First-principles data

AsI₃ [R3̄] (under 0.5 GPa) was studied in PBE0, where its theoretical lowest direct band-gap energy E_dir equals 3.417 eV.
Within DFT (LDA), SnBi4Te7 [P-3m1] is found to have a theoretical lowest direct band-gap energy E_dir of 0.245 eV.
Within vdW-DF, ScAlO3 [R32] is found to have a theoretical lowest direct band-gap energy E_dir of 4.555 eV.
Rb₃Cl₂Br [P6̄m2] (+1.2% uniaxial strain parallel to [0001]) was studied in HSE06@PBE, where its theoretical lowest direct band-gap energy E_dir equals 5.296 eV.
Within SCAN, HfSnS₄ [Imma] (biaxially strained by -2.25% in the (010) plane) is found to have a theoretical lowest direct band-gap energy E_dir of 0.370 eV.
Within PBE0@PBE, SnSiO₄ [Cmmm] (using the SnGeO₄ cell parameters) is found to have a theoretical lowest direct band-gap energy E_dir of 3.681 eV.
Within hybrid DFT (HSE06), Al₄PAs₂Sb [Pm] is found to have a theoretical lowest direct band-gap energy E_dir of 1.425 eV.
In3GaSe4 [P3m1] (+2% biaxial strain in the (10-10) plane, other dimensions held) was studied in HSE06@PBE, where its theoretical lowest direct band-gap energy E_dir equals 0.819 eV.